Simulation summary

At the r²SCAN+rVV10//rev-vdW-DF2 level, decomposition of adsorbed MoO(CH2CHCH2) to adsorbed MoO and adsorbed CH2CHCH2 on Mo(110) with 10.7 preadsorbed O atoms per nm² (A = 1.12 nm²) (remark: this method puts whole depositions too far uphill; the layer rearranges into a higher form than its reference, and a lower one may exist; an adsorbed state may be short-lived; the layer has a lower arrangement that the search missed) shows a surface reaction energy ΔE, each adsorbate in its own cell of 0.39 eV.
At the optB88-vdW//rev-vdW-DF2 level, the surface reaction C6H6(ads) + O(ads) → cyclo[CCHCHCHCHCH](ads) + OH(ads) on Ru(10-11) (remark: not checked against measurements) shows a surface reaction energy ΔE, each adsorbate in its own cell of 0.54 eV.